Simulation summary

[DFT-LDA] PdRhIn2 (Fm-3m): density of states within about 0.2 eV of the Fermi energy = 0.503 states/eV per atom, average vF = 6.815 10⁵ m/s, G_VRH = 28.63 GPa, Young's modulus E in the Hill approximation = 81.37 GPa, second-order elastic constant C11 = 177.2 GPa, second-order elastic constant C12 = 169.2 GPa
[DFT (PBEsol)] VMo₂Mn (F-43m) (remark: without LO-TO splitting): highest optical phonon frequency at Γ = 257 1/cm